DFT results

Al6Te2Se3S in P3m1, No. 156 (biaxially strained by +2% in the (0001) plane) was studied in HSE06+D3, where its out-of-plane strain normal to (0001) equals -1.058 %.

Cd2Mg6S5Te3 in P3m1 (-0.5% biaxial strain in the (0001) plane) was studied in hybrid DFT (HSE06), where its out-of-plane strain normal to (0001) equals 0.390 %.

Within r2SCAN+rVV10, Nb2SSeTe2 in P3m1 (+1% biaxial strain in the (0001) plane) is found to have an out-of-plane strain normal to (0001) of -0.431 %.

Within r2SCAN+rVV10, hexagonal Ge2Bi2Te5 (biaxially strained by -1.6% in the (0001) plane) is found to have an out-of-plane strain normal to (0001) of 1.536 %.

C14 YOs2 in P63/mmc (+3.6% biaxial strain in the (0001) plane) was studied in DFT (r2SCAN), where its out-of-plane strain normal to (0001) equals -4.511 %.

Within DFT (r2SCAN), Sc2FeVO6 in R3, No. 146 (biaxially strained by -1.6% in the (0001) plane) is found to have an out-of-plane strain normal to (0001) of 1.571 %.

Within hybrid DFT (HSE06), K2NaYCl6 in R-3, No. 148 (biaxially strained by -1.5% in the (0001) plane) is found to have an out-of-plane strain normal to (0001) of 1.677 %.

Within DFT (r2SCAN), W5MoN6 in P3m1, No. 156 (biaxially strained by -2% in the (0001) plane) is found to have an out-of-plane strain normal to (0001) of 1.385 %.

MgAl2GeO6 in P-3m1, No. 164 (biaxially strained by -2.4% in the (0001) plane) was studied in HSE06+D3, where its out-of-plane strain normal to (0001) equals 1.844 %.

Within DFT (r2SCAN), In7NAs6 in R3m, No. 160 (biaxially strained by +1.6% in the (0001) plane) is found to have an out-of-plane strain normal to (0001) of -0.966 %.

Within r2SCAN+D3(BJ), ZrTaSTe3 in P3m1, No. 156 (biaxially strained by +3% in the (0001) plane) is found to have an out-of-plane strain normal to (0001) of -1.776 %.

NbW3S5Te3 in P3m1, No. 156 (biaxially strained by -1.5% in the (0001) plane) was studied in r2SCAN+D3(BJ), where its out-of-plane strain normal to (0001) equals 0.610 %.

Within DFT (PBEsol), LaMnSbO6 in P312, No. 149 (biaxially strained by -2% in the (0001) plane) is found to have an out-of-plane strain normal to (0001) of 2.256 %.

NbNi2 in P6_3/mmc, No. 194 (biaxially strained by -2% in the (0001) plane) was studied in DFT (r2SCAN), where its out-of-plane strain normal to (0001) equals 1.536 %.

Within DFT (r2SCAN), ZnTe (zinc telluride) in P6_3mc, No. 186 (biaxially strained by +2% in the (0001) plane) is found to have an out-of-plane strain normal to (0001) of -1.024 %.

GaAlP2 in P3m1, No. 156 (biaxially strained by -2% in the (0001) plane) was studied in DFT (PBEsol), where its out-of-plane strain normal to (0001) equals 0.953 %.

TiW2CrN4 in P3m1, No. 156 (biaxially strained by -3.6% in the (0001) plane) was studied in DFT (r2SCAN), where its out-of-plane strain normal to (0001) equals 1.709 %.

Within DFT (r2SCAN), Ba4ZrTaRu2O12 in R-3m, No. 166 (biaxially strained by +0.5% in the (0001) plane) is found to have an out-of-plane strain normal to (0001) of -0.356 %.

Within DFT (r2SCAN), LaLuAsBi in R3m, No. 160 (biaxially strained by +3% in the (0001) plane) is found to have an out-of-plane strain normal to (0001) of -2.710 %.

Within hybrid DFT (HSE06), K3TeO3F3 in R3 (-1.5% biaxial strain in the (0001) plane) is found to have an out-of-plane strain normal to (0001) of 1.805 %.

Sc5AlGaN7 in R3m, No. 160 (biaxially strained by -1.5% in the (0001) plane) was studied in DFT (r2SCAN), where its out-of-plane strain normal to (0001) equals 0.587 %.

Within DFT (r2SCAN), HfZrSi2C4 in P3m1, No. 156 (biaxially strained by +4.5% in the (0001) plane) is found to have an out-of-plane strain normal to (0001) of -2.745 %.

Within hybrid DFT (HSE06), GaAl6Sb4As3 in R3m, No. 160 (biaxially strained by +1.5% in the (0001) plane) is found to have an out-of-plane strain normal to (0001) of -0.718 %.

ZrTiSnS6 in R3 (+2% biaxial strain in the (0001) plane) was studied in HSE06+D3, where its out-of-plane strain normal to (0001) equals -0.985 %.

Within DFT (r2SCAN), LuGaB2O6 in R-3, No. 148 (biaxially strained by -3% in the (0001) plane) is found to have an out-of-plane strain normal to (0001) of 3.189 %.

TiCu2Al in P6_3/mmc, No. 194 (biaxially strained by -0.75% in the (0001) plane) was studied in DFT (r2SCAN), where its out-of-plane strain normal to (0001) equals 0.422 %.

CoPtCu5 in R3m, No. 160 (biaxially strained by +2.4% in the (0001) plane) was studied in DFT (r2SCAN), where its out-of-plane strain normal to (0001) equals -1.784 %.

HfZr2Co9 in R-3m, No. 166 (biaxially strained by -2% in the (0001) plane) was studied in DFT (r2SCAN), where its out-of-plane strain normal to (0001) equals 1.479 %.

Within DFT (r2SCAN), InGa5P2Sb4 in P3m1, No. 156 (biaxially strained by -0.75% in the (0001) plane) is found to have an out-of-plane strain normal to (0001) of 0.280 %.

Within DFT (r2SCAN), PdPbI6 in R-3m (+0.75% biaxial strain in the (0001) plane) is found to have an out-of-plane strain normal to (0001) of -0.379 %.

Within DFT (PBEsol), Ba2PdNiSb2 in P-6m2, No. 187 (biaxially strained by +1.2% in the (0001) plane) is found to have an out-of-plane strain normal to (0001) of -0.975 %.

Within hybrid DFT (HSE06), K4CdCl6 in R-3c (+1.5% biaxial strain in the (0001) plane) is found to have an out-of-plane strain normal to (0001) of -0.846 %.